1. Ca2MgIn6 (space group P-3m1), (11-20) surface, 9.6 Å thick film: r2SCAN meta-GGA calculated band-gap energy 0.00 eV
2. CuPdCo8Ni (space group Cm): r2SCAN meta-GGA density 9.385 g cm⁻³, ⟨d_NN⟩ 2.430 Å, a 12.84 Å, unit cell dimension b 3.586 Å, lattice parameter c 5.546 Å, lattice angle β of the conventional cell 104.0 °
3. Ca5Cu2In (space group Fmmm), neutral In vacancy, 32-atom cell: HSE06 hybrid DFT electronic density of states near the Fermi level (within about 0.4 eV) 0.548 states/eV per atom
4. TiSiSb (space group P4/nmm), (100) surface, 9.0 Å thick film: r2SCAN+D3(BJ)-ATM (remark: doubtful: the k-mesh, or the interpolation on it, may be too coarse) electronic density of states near the Fermi level (within about 0.2 eV) 0.662 states/eV per atom
5. LaRhP (space group I41md), (110) surface, 4.3 Å film: r2SCAN+SOC surface formation energy 1.16 J/m²
6. BaPtSn3 (space group I4mm), Pt_Sn[0] (9-fold site), simulation box of 25 atoms: r2SCAN meta-GGA avg. 1NN radial relaxation around the defect (+ outward, − inward) -0.120 Å, largest host-atom relaxation distance 0.120 Å
7. RbBiH (space group P-1): r2SCAN meta-GGA (remark: doubtful: so small a gap may close between the k-points) calculated band-gap energy 0.07 eV
8. CoNi2Al2 (space group I4/mmm), (001) surface, 21.5 Å thick film: DFT-LDA E_vac − E_F 5.12 eV